Crystal, Symmetry, System, Method, "d_min(Au–Bi), q = -1 [angstrom]"
Bi3SbTe6, "R-3m, #166", "Au in an interstitial position, alloy with an ordered atomic arrangement", r²SCAN+rVV10, 2.69